When AgCu2VSe4 (space group P-42m) is calculated with TM, the electron effective mass is 1.85 mₑ.
When hexagonal LiSrSb (space group P63/mmc) is calculated with PBEsol, the electron effective mass is 0.35 mₑ.
When MgHgZn2S4 (space group R3m) is calculated with LDA, the electron effective mass is 0.13 mₑ.
When Rb4KAgTe2H2 (space group I4/mmm) is calculated with BLYP, the electron effective mass is 0.32 mₑ.